First-principles data

reaction MoCpCl2* → MoCl2* + (Cp)* on Mo(110) by harmonic transition-state theory on optB88-vdW//rev-vdW-DF2 (remark: the same calculation in rev-vdW-DF2 missed its lab check on barriers; only an estimate, as no saddle converged) => log10(k_1/s⁻¹), forward step, T = 200 °C 3.6, log10(k_1/s⁻¹), forward step, T = 300 °C 5.0, log10(k_1/s⁻¹), forward step, T = 400 °C 6.1, base-10 logarithm of the per-site reverse rate constant in s⁻¹ at 300 °C and unit coverages 1.2
transfer of CH2CHCH from adsorbed Rh(CH2CHCH) to the Rh(211) surface, leaving a Rh adatom by harmonic transition-state theory on RPBE//rev-vdW-DF2 (remark: the saddle has no imaginary mode on a rigid slab) => log10(k_1/s⁻¹), forward step, T = 200 °C 7.9, log10(k_1/s⁻¹), forward step, T = 300 °C 8.7, log10(k_1/s⁻¹), forward step, T = 400 °C 9.3, base-10 logarithm of the per-site reverse rate constant in s⁻¹ at 300 °C and unit coverages 11.5
elementary step MoBr4* + SiI3* → MoBr3* + SiBrI3* on Si-terminated tetragonal MoSi2(112) by harmonic transition-state theory on r²SCAN+rVV10//rev-vdW-DF2 (remark: the same calculation in rev-vdW-DF2 missed its lab check on barriers; close to its periodic image, so may depend on the cell's size; the path may rise further; only an estimate, as no saddle converged) => log10 of the forward rate constant in site⁻¹ s⁻¹ at 200 °C and unit coverages -6.2, log10 of the forward rate constant in site⁻¹ s⁻¹ at 300 °C and unit coverages -2.9, log10 of the forward rate constant in site⁻¹ s⁻¹ at 400 °C and unit coverages -0.6, base-10 logarithm of the per-site reverse rate constant in s⁻¹ at 300 °C and unit coverages -5.7
the reaction AlH(N(CH3)3)* → Al(N(CH3)3)* + H* on Al/Sc-terminated Al3Sc(111) by harmonic transition-state theory on RPBE//rev-vdW-DF2 => log10(k_1/s⁻¹), forward step, T = 200 °C 10.2, log10(k_1/s⁻¹), forward step, T = 300 °C 10.7, log10(k_1/s⁻¹), forward step, T = 400 °C 11.1, base-10 logarithm of the per-site reverse rate constant in s⁻¹ at 300 °C and unit coverages 7.7